Calculated properties

* ZnSnO3 (Pnc2): DFT (r2SCAN) a-axis lattice constant 5.402 Å, b-axis lattice constant 7.778 Å, unit-cell parameter c 5.247 Å
* trigonal NaCaYF6 (sodium calcium yttrium fluoride) (P3): DFT (PBEsol) a-axis lattice constant 5.962 Å, unit-cell parameter c 3.526 Å
* Si5GeSn4 (C2): DFT (r2SCAN) a-axis lattice constant 5.910 Å, b-axis lattice constant 29.73 Å, unit-cell parameter c 4.176 Å
* monoclinic tantalum tetratelluride (TaTe4) (C2/c), As incorporated on the Ta sublattice, 1 in 6: DFT (PBEsol) a-axis lattice constant 9.202 Å, b-axis lattice constant 9.233 Å, unit-cell parameter c 6.858 Å, average distance from the dopant site to its 8 nearest neighbors 3.047 Å, relative change in mean atomic volume 1.229 %
* tetragonal Mg4RhAg intermetallic (P4/mmm): DFT (r2SCAN) a-axis lattice constant 3.245 Å, unit-cell parameter c 10.20 Å
* Na2Li2NpO5 (Cm), Ag substituting for Na (site 1 of 2), 1 in 8: DFT (PBEsol) a-axis lattice constant 10.14 Å, b-axis lattice constant 4.470 Å, unit-cell parameter c 7.211 Å, average distance from the dopant site to its 6 nearest neighbors 2.422 Å, relative change in mean atomic volume 0.436 %
* PtNi2 (C2/m): DFT (r2SCAN) a-axis lattice constant 8.097 Å, b-axis lattice constant 3.696 Å, unit-cell parameter c 5.171 Å, D_calc 14.04 g/cm^3, mean nearest-neighbour (NN) spacing 2.543 Å, β (conventional cell) 107.1 degrees
* monoclinic TiZr4In intermetallic (P2/m): DFT (r2SCAN) a-axis lattice constant 4.406 Å, b-axis lattice constant 4.384 Å, unit-cell parameter c 7.134 Å, D_calc 6.684 g/cm^3, mean nearest-neighbour (NN) spacing 3.107 Å, average distance d_avg from Ti to the 12 nearest atoms 3.114 Å
* trigonal Ba1 Mg1 Na2 O8 P2 (P-3), S incorporated on the O sublattice (5-fold site), 1 in 24: DFT (r2SCAN) a-axis lattice constant 5.323 Å, unit-cell parameter c 7.098 Å, avg. dopant–NN distance 1.992 Å, relative change in mean atomic volume 2.793 %
* FeNi5 (Amm2): DFT (r2SCAN) a-axis lattice constant 4.035 Å, b-axis lattice constant 2.473 Å, unit-cell parameter c 12.88 Å
* monoclinic Cd5 S3 Se3 Zn1 (Pm): DFT (r2SCAN) a-axis lattice constant 7.269 Å, b-axis lattice constant 4.168 Å, unit-cell parameter c 10.29 Å
* monoclinic Cu2 O4 Si1 Zn1 (C2/m), S incorporated on the O sublattice (4-fold site), 1 in 16: DFT (r2SCAN) a-axis lattice constant 11.52 Å, b-axis lattice constant 2.836 Å, unit-cell parameter c 5.309 Å, average distance from the dopant site to its 4 nearest neighbors 2.171 Å, relative change in mean atomic volume 4.075 %
* antiperovskite Yb3PbO, Sc incorporated on the Yb sublattice, 8.33% Sc: DFT (r2SCAN) (remark: doubtful) a-axis lattice constant 4.755 Å, average distance from the dopant site to its 2 nearest neighbors 2.237 Å, relative change in mean atomic volume -2.082 %
* tetragonal MgPt2Al intermetallic (I4/mmm): DFT (r2SCAN) a-axis lattice constant 4.094 Å, unit-cell parameter c 7.042 Å
* monoclinic Bi1 Br1 O2 Sr1 (P21/m): hybrid DFT (HSE06) a-axis lattice constant 7.135 Å, b-axis lattice constant 4.260 Å, unit-cell parameter c 7.919 Å, D_calc 5.826 g/cm^3, mean nearest-neighbour (NN) spacing 2.380 Å, β (conventional cell) 104.6 degrees
* Hf3C2Si (P63/mmc), Mo substituting for Hf (3-fold site), 1 in 18: DFT (r2SCAN) a-axis lattice constant 3.280 Å, unit-cell parameter c 18.45 Å, average distance from the dopant site to its 3 nearest neighbors 2.176 Å, relative change in mean atomic volume -1.259 %
* cubic Ca3AlO (calcium aluminum oxide) (Pm-3m): DFT (r2SCAN) a-axis lattice constant 4.824 Å
* Hf2PtAu (P21/m): DFT (r2SCAN) a-axis lattice constant 5.505 Å, b-axis lattice constant 4.319 Å, unit-cell parameter c 6.883 Å, D_calc 16.12 g/cm^3, mean nearest-neighbour (NN) spacing 2.763 Å, β (conventional cell) 109.4 degrees
* r-TiAl2, Au incorporated on the Al sublattice (next to 8 Al and 4 Ti), 1 in 16: DFT (PBEsol) a-axis lattice constant 3.930 Å, unit-cell parameter c 24.21 Å, average distance from the dopant site to its 12 nearest neighbors 2.809 Å, relative change in mean atomic volume 0.172 %
* hexagonal TaNb4V2N7 (tantalum niobium vanadium nitride) (P-6m2): DFT (r2SCAN) a-axis lattice constant 2.899 Å, unit-cell parameter c 19.67 Å
* rhombohedral C1 Ge3 Si3 Sn1 (R3m), Ga incorporated on the Sn sublattice, 1 in 4: DFT (r2SCAN) a-axis lattice constant 3.801 Å, unit-cell parameter c 37.69 Å, average distance from the dopant site to its 3 nearest neighbors 2.218 Å, relative change in mean atomic volume -1.429 %
* cubic HfZrFe4 intermetallic (F-43m): DFT (r2SCAN) a-axis lattice constant 7.052 Å
* rhombohedral HgRhF6 (mercury rhodium fluoride) (R-3), Au incorporated on the Hg sublattice, 1 in 4: DFT (r2SCAN) a-axis lattice constant 5.098 Å, unit-cell parameter c 14.59 Å, average distance from the dopant site to its 6 nearest neighbors 2.185 Å, relative change in mean atomic volume -2.218 %
* cubic Ni7Zn intermetallic (Fm-3m), Co incorporated on the Ni sublattice (next to 12 Ni), 1 in 28: DFT (r2SCAN) a-axis lattice constant 7.006 Å, average distance from the dopant site to its 12 nearest neighbors 2.473 Å, relative change in mean atomic volume 0.062 %